When Ag3Au3In in Cm is calculated with r2SCAN, the resistivity at 300 K of a square wire 8 nm wide in r2SCAN is 15.0 μΩ cm.
We ran r2SCAN on cubic UPaCs2O6 in Fm-3m and found that its density is 8.06 g/cm³, its energy above competing phases is 0 meV/atom and its cohesive energy is 6.23 eV/atom.